First-principles data

crystal & system & theory & net number of unpaired spins (1.4 Å apart) & net number of unpaired spins (1.5 Å apart) & net number of unpaired spins (1.6 Å apart) & net number of unpaired spins (1.8 Å apart) & net number of unpaired spins (2 Å apart) & net number of unpaired spins (2.2 Å apart) \\
\hline
He–Re pair (neutral atoms, isolated) & for the lowest-energy unrestricted determinant found & scalar-relativistic r²SCAN & 3 & 5 & 5 & 5 & 5 & 5 \\